DFT results

RPBE//rev-vdW-DF2 predicts that SiH3CH3 adsorbed on Si-terminated CoSi2(111) precovered with 2.7 Me-amd per nm² (1.49 nm² cell, Me-amd: N,N'-dimethylacetamidinate) (remark: the same calculation in rev-vdW-DF2 missed its lab check on clean surfaces; the layer rearranges into a lower form than its reference; the layer has a lower arrangement that the search missed; the clean surface's cell may differ in width) has a shift in adsorption energy vs. the clean surface (positive if weaker) of 0.08 eV. optB88-vdW//rev-vdW-DF2 predicts that OOH adsorbed on Rh(111) precovered with 9.9 CO per nm² (1.01 nm² cell) (remark: the same calculation in rev-vdW-DF2 missed its lab check on clean surfaces; an adsorbed state may be short-lived; a bond is so stretched that an adsorbate may be little more than its pieces; includes a transfer of charge that depends on the cell, and is probably overstated) has a shift in adsorption energy vs. the clean surface (positive if weaker) of 0.37 eV. optB88-vdW//rev-vdW-DF2 predicts that HCOO adsorbed on Ir(211) precovered with 1.6 acac per nm² (1.82 nm² cell, acac: acetylacetonate) (remark: the same calculation in rev-vdW-DF2 missed its lab check on clean surfaces; the layer rearranges into a lower form than its reference; the search may have missed a lower arrangement of the layer; the clean surface's cell may differ in width) has a shift in adsorption energy vs. the clean surface (positive if weaker) of 0.01 eV. r²SCAN+rVV10//rev-vdW-DF2 gives SiH2I2 adsorbed at 5.7 CO nm⁻² precoverage on the Ni-terminated δ-Ni2Si(100) surface (axes b<a<c) (in-plane cell area 1.05 nm²) (remark: the same calculation in rev-vdW-DF2 missed its lab check on clean surfaces; the layer rearranges into a higher form than its reference, and a lower one may exist; it may split as it lands; an adsorbate has partly split; an adsorbed state may be short-lived) a shift in adsorption energy vs. the clean surface (positive if weaker) of 0.94 eV. rev-vdW-DF2 gives Al(C2H5)3 on hfac-covered Al-terminated θ-CuAl2(001) (1.1 hfac per nm²) (1.83 nm² cell, hfac: hexafluoroacetylacetonate) (remark: this method missed its lab check on clean surfaces; the surface itself rearranges; the clean surface's cell may differ in width) a shift in adsorption energy vs. the clean surface (positive if weaker) of -0.17 eV. RPBE//rev-vdW-DF2 predicts that AlH(CH3)2 on Al-terminated Al3Ta(110) with 5.7 I atoms per nm² preadsorbed (in-plane cell area 1.4 nm²) (remark: the same calculation in rev-vdW-DF2 missed its lab check on clean surfaces; an adsorbed state may be short-lived; it binds differently on the clean surface) has a shift in adsorption energy vs. the clean surface (positive if weaker) of 0.57 eV. optB88-vdW//rev-vdW-DF2 predicts that SiH3SiHSiH3 adsorbed on Ru/Si-terminated CsCl-type RuSi(110) precovered with 7.2 Cl per nm² (in-plane cell area 0.97 nm²) (remark: the same calculation in rev-vdW-DF2 missed its lab check on clean surfaces; the surface itself rearranges; the layer rearranges into a higher form than its reference, and a lower one may exist; an adsorbate has partly split; an adsorbed state may be short-lived; a bond is so stretched that an adsorbate may be little more than its pieces; the clean surface was searched harder than the layer) has a shift in adsorption energy vs. the clean surface (positive if weaker) of 0.88 eV. r²SCAN+rVV10//rev-vdW-DF2 predicts that Sc(MeCp)3 adsorbed on Al/Sc-terminated Al3Sc(111) precovered with 6.9 CH3 per nm² (in-plane cell area 2.03 nm²) (remark: the same calculation in rev-vdW-DF2 missed its lab check on clean surfaces; it binds differently on the clean surface) has a shift in adsorption energy vs. the clean surface (positive if weaker) of 1.01 eV. optB88-vdW//rev-vdW-DF2 predicts that SiHCl2 adsorbed on Si-terminated tetragonal MoSi2(112) precovered with 2.4 (CH3)3CN per nm² (1.65 nm² cell) (remark: the same calculation in rev-vdW-DF2 missed its lab check on clean surfaces; the layer rearranges into a higher form than its reference, and a lower one may exist; an adsorbed state may be short-lived; the clean surface's cell may differ in width) has a shift in adsorption energy vs. the clean surface (positive if weaker) of 0.45 eV. r²SCAN+rVV10//rev-vdW-DF2 gives SiH2Cl2 adsorbed on Si-terminated RhSi(011) (MnP type, axes b < a < c) carrying 10.1 preadsorbed F per nm² (in-plane cell area 1.58 nm²) (remark: the same calculation in rev-vdW-DF2 missed its lab check on clean surfaces; the surface itself rearranges; the layer rearranges into a lower form than its reference; an adsorbed state may be short-lived; the layer has a lower arrangement that the search missed; may include a further rebuilding of the surface) a shift in adsorption energy vs. the clean surface (positive if weaker) of 0.02 eV. rev-vdW-DF2 gives HCOO on Mo(321) with preadsorbed ethylbenzene (1.2 molecules/nm²) (1.67 nm² cell, PhEt: ethylbenzene) (remark: this method missed its lab check on clean surfaces; the clean surface's cell may differ in width) a shift in adsorption energy vs. the clean surface (positive if weaker) of 0.00 eV. rev-vdW-DF2 predicts that SiH3Cl on Si-terminated Mo3Si(110) with 8.9 Cl atoms per nm² preadsorbed (in-plane cell area 1.35 nm²) (remark: this method missed its lab check on clean surfaces; it binds differently on the clean surface) has a shift in adsorption energy vs. the clean surface (positive if weaker) of 1.33 eV. rev-vdW-DF2 predicts that H2O* on dmbd-precovered Ru(10-15) (1.2 dmbd/nm²) (1.69 nm² cell, dmbd: 2,3-dimethylbutadiene) (remark: this method missed its lab check on clean surfaces; the clean surface's cell may differ in width) has a shift in adsorption energy vs. the clean surface (positive if weaker) of 0.02 eV. r²SCAN+rVV10//rev-vdW-DF2 predicts that HCN adsorbed on Si-terminated tetragonal WSi2(112) precovered with 14.5 Si per nm² (1.24 nm² cell) (remark: the same calculation in rev-vdW-DF2 missed its lab check on clean surfaces; an adsorbed state may be short-lived; the surface itself rearranges; the search may have missed a lower arrangement of the layer) has a shift in adsorption energy vs. the clean surface (positive if weaker) of -0.15 eV. rev-vdW-DF2 gives atomic Co adsorbed on Al/Co-terminated CoAl(110) precovered with 2.2 I per nm² (in-plane cell area 0.91 nm²) (remark: this method missed its lab check on clean surfaces; the program warned about an electronic state) a shift in adsorption energy vs. the clean surface (positive if weaker) of 0.06 eV. r²SCAN+rVV10//rev-vdW-DF2 gives SiH3CH3 on the Ni/Si-terminated (111) facet of NiSi after preadsorption of 1.9 Cp rings per nm² (in-plane cell area 1.54 nm²) (remark: the same calculation in rev-vdW-DF2 missed its lab check on clean surfaces; an adsorbed state may be short-lived; the clean surface's cell may differ in width) a shift in adsorption energy vs. the clean surface (positive if weaker) of 0.07 eV.